Simulation summary

r²SCAN predicts that the (11-20) surface plane of hafnium tantalum niobium carbide (HfTaNb2C4) (R3m) (film 6.3 angstroms in thickness) has a surface energy γ of 3.44 J m-2.
HSE03 gives intermetallic CoPd5(100) surface (Cmmm) (film 7.6 angstroms in thickness) (remark: doubtful: it includes the strain energy of another functional's geometry) a surface energy γ of 1.52 J m-2.
PBEsol gives Li2AcBS4(100) surface (I-42m) (film 6.3 angstroms in thickness) a surface energy γ of 0.73 J m-2.
HSE06 predicts that the (11-20) surface of Cd4S3Te (R3m) (4.2 Å film) has a surface energy γ of 0.24 J m-2.
GAM predicts that β-Nb2C(11-20) surface (film 5.4 angstroms in thickness) (remark: doubtful: it includes the strain energy of another functional's geometry) has a surface energy γ of 3.27 J m-2.
HSE06 predicts that the (11-20) surface plane of rubidium beryllium phosphide (Rb4BeP2) (R-3m) (film 8.6 angstroms in thickness) has a surface energy γ of 0.31 J m-2.
WC predicts that intermetallic Ru3CuAl2(11-20) surface (P-3m1) (film 4.2 angstroms in thickness) (remark: doubtful: it includes the strain energy of another functional's geometry) has a surface energy γ of 2.39 J m-2.
PBEsol gives intermetallic CoPt2Cu4(010) surface (Immm) (film 3.6 angstroms in thickness) a surface energy γ of 2.01 J m-2.
r²SCAN predicts that the (100) surface of W2Al5 (P4/mbm) (13.7 Å film) has a surface energy γ of 2.22 J m-2.
r²SCAN predicts that Pb3Sn2STe4(11-20) surface (R3m) (film 8.9 angstroms in thickness) has a surface energy γ of 0.22 J m-2.
r²SCAN gives the (10-10) surface of Ti6ZnTe2 (P-62m) (6.1 Å film) a surface energy γ of 1.34 J m-2.
r²SCAN gives the (010) surface plane of hafnium zirconium nitride (Hf5Zr2N2) (C2/m) (film 8.8 angstroms in thickness) a surface energy γ of 1.70 J m-2.
SevenNet-l3i5 (machine-learned potential) predicts that In3Ga2PAs4(010) surface (Cm) (film 8.3 angstroms in thickness) has a surface energy γ of 0.49 J m-2.
PET-OMat-S (machine-learned potential) predicts that the (10-10) surface of AgCuNiSn (R-3m) (5.0 Å film) has a surface energy γ of 0.77 J m-2.
r²SCAN+SOC predicts that Ba2GeNAs(010) surface (P21/m) (film 4.2 angstroms in thickness) (remark: doubtful: it includes the strain energy of another functional's geometry) has a surface energy γ of 0.39 J m-2.
HSE06 gives intermetallic Co2Pt3Cu(101) surface (P4/mmm) (film 7.8 angstroms in thickness) (remark: doubtful: it includes the strain energy of another functional's geometry) a surface energy γ of 1.85 J m-2.
r²SCAN+SOC gives intermetallic Ag2In(010) surface (Pnma) (film 8.4 angstroms in thickness) (remark: doubtful: it includes the strain energy of another functional's geometry) a surface energy γ of 0.83 J m-2.
r²SCAN gives the (10-10) surface of Rh2Pt7 (P-31m) (16.5 Å film) a surface energy γ of 2.21 J m-2.
r²SCAN+SOC gives intermetallic PdCuSn(001) surface (I4/mmm) (film 20.3 angstroms in thickness) a surface energy γ of 0.81 J m-2.
PBEsol predicts that the (11-20) surface plane of lithium lanthanum tantalum oxide (LiLa2TaO6) (R-3) (film 5.7 angstroms in thickness) has a surface energy γ of 1.00 J m-2.
HSE06 predicts that intermetallic Pt2Au(0001) surface (P-3m1) (film 7.0 angstroms in thickness) (remark: doubtful: it includes the strain energy of another functional's geometry) has a surface energy γ of 1.42 J m-2.
MEAM (force field) predicts that intermetallic Mn2Fe5(001) surface (P-1) (film 12.3 angstroms in thickness) has a surface energy γ of 2.23 J m-2.
HSE12 predicts that intermetallic Pt2Cu(001) surface (I4/mmm) (film 16.7 angstroms in thickness) (remark: doubtful: it includes the strain energy of another functional's geometry) has a surface energy γ of 1.99 J m-2.
r²SCAN+SOC gives the (001) surface of Sr2Pd (Pnma) (4.8 Å film) (remark: doubtful: it includes the strain energy of another functional's geometry) a surface energy γ of 0.28 J m-2.
PBEsol gives intermetallic Nb6Ru7(10-11) surface (R-3m) (film 4.4 angstroms in thickness) a surface energy γ of 2.82 J m-2.
PET-OMAD-S (machine-learned potential) gives ordered HfAs0.5P0.5(11-20) surface (R3m) (film 10.9 angstroms in thickness) a surface energy γ of 1.81 J m-2.
r²SCAN+rVV10 gives the (11-20) surface of BaPdO3 (P63mc) (8.5 Å film) a surface energy γ of 1.01 J m-2.
HSE06 gives the (11-20) surface of YScCS (R3m) (7.1 Å film) (remark: doubtful: it includes the strain energy of another functional's geometry) a surface energy γ of 1.61 J m-2.
AM05 predicts that intermetallic Rh2CuAl8(010) surface (C2/m) (film 13.6 angstroms in thickness) has a surface energy γ of 1.31 J m-2.
rev-vdW-DF2 predicts that the (110) surface of LaNiAu2 (Cmcm) (11.5 Å film) (remark: doubtful: it includes the strain energy of another functional's geometry) has a surface energy γ of 1.36 J m-2.
LDA gives intermetallic Ti2TaMo2(0001) surface (R-3m) (film 9.2 angstroms in thickness) a surface energy γ of 2.61 J m-2.
PBEsol gives intermetallic Ta3Mo(110) surface (Fm-3m) (film 4.6 angstroms in thickness) a surface energy γ of 2.74 J m-2.